Simulation summary

[DFT (r2SCAN)] Pd13Te2 (C2/m), (20-1) surface: E_vac − EF = 4.74 eV